Computed values

At the PBE+D3(BJ) level, a neutral arsenic interstitial in cubic boron arsenide (32-atom simulation cell) shows a M_tot per cell of 0.957 Bohr magnetons and a maximum local spin moment of 0.602 Bohr magnetons.
At the DFT (r2SCAN) level, a neutral silicon vacancy in ordered Sn₀.₅Si₀.₅O₂ (space group P4̄2₁m, No. 113) (24-atom simulation cell) shows a M_tot per cell of 4 Bohr magnetons and a maximum local spin moment of 0.621 Bohr magnetons.